DFT results

| Crystal | Space group | Case | Theory | Result | experiment |
|---|---|---|---|---|---|
| CoNi2Pd | P4/mmm | - | r2SCAN | computed band-gap energy 0.00 eV | - |
| hexagonal As₆Nb₅ | P-6m2 | - | r2SCAN | net magnetization 0.00 μB/atom | - |
| orthorhombic O₂V | Pbca | - | r2SCAN | maximum local magnetic moment 0.81 μ_B; spontaneous magnetization 0.38 T; ferromagnetic stabilization energy relative to the lowest competing magnetic order 24.7 meV per magnetic atom | - |
| cubic Cs₂F₆GaNa (2 1 0) | Fm-3m | - | r2SCAN | surface energy per unit area 0.44 J m⁻² | - |
| tetragonal Ga₆KPt | P4/mmm | - | PBEsol | mean atomic volume 19.5 Å³/atom | - |
| AgHg4Cd6InTe6Se6 | P1 | no spin | r2SCAN+rVV10 | elastic shear modulus 13.3 GPa; E-modulus 36.5 GPa | - |
| orthorhombic MoN₆TaW₂ | Cmcm | - | PBEsol | ρ_calc 11.12 g/cm³; energy relative to competing phases 130 meV/atom; density of states at the Fermi level 0.31 per eV per atom | - |
| triclinic Ge₆PoS₂₃Si₆ | P1 | - | r2SCANh | computed fundamental gap including spin–orbit effects 2.32 eV; ρ_calc 3.00 g/cm³; energy relative to competing phases 35 meV/atom | - |
| YFeO3 | P63cm | - | r2SCAN+U | bulk modulus B_0 170 GPa | - |
| monoclinic BaO₄Ra | P2₁/m | - | HSE06 | computed direct gap E_g^dir 5.21 eV | - |
| orthorhombic CuFeS₂ | Pna2₁ | - | r2SCAN | ρ_calc 4.22 g/cm³; energy relative to competing phases 6 meV/atom; cohesive energy E_c 4.15 eV per atom | CuFeS2 (tetragonal, I-42d): density = 4.2 g/cm³ (298 K) |
| LaAcCoAlO6 | P42/mmc | (210) surface, no spin | r2SCAN | surface energy per unit area 1.83 J m⁻² | - |